First-principles data

RbPrSiSe4 (P21, no. 4); r²SCAN+rVV10; heat of formation: -1.46 eV atom⁻¹